[PBEsol + Kubo-Greenwood] Ru [P63/mmc], randomly placed Zn atoms on Ru sites, 12.0 per 100 lattice sites, atoms at rest, averaged over directions: residual resistivity ρ0 = 64.9 uOhm cm, ρ_res/c (c = defect concentration) = 5.4 μΩ cm per % of sites
[PBEsol + Kubo-Greenwood] Al3Sc [Pm-3m], randomly placed Si atoms on Al sites, 5.8 per 100 lattice sites, or 8% of the Al sites, atoms at rest, averaged over directions: residual resistivity ρ0 = 12.0 uOhm cm, ρ_res/c (c = defect concentration) = 2.1 μΩ cm per % of sites
[LDA + Kubo-Greenwood on PBEsol geometries] NiAl [Pm-3m], randomly placed Rh atoms on Ni sites, 2.8 per 100 lattice sites, or 6% of the Ni sites, atoms at rest, averaged over directions: residual resistivity ρ0 = 6.1 uOhm cm, ρ_res/c (c = defect concentration) = 2.2 μΩ cm per % of sites
[LDA + Kubo-Greenwood on PBEsol geometries] Cu [Fm-3m], randomly distributed Pd_Cu substitutional defects, mean over directions with stationary atoms, 25.0 defects for every 100 sites of the host lattice: residual resistivity ρ0 = 13.2 uOhm cm, ρ_res/c (c = defect concentration) = 0.53 μΩ cm per % of sites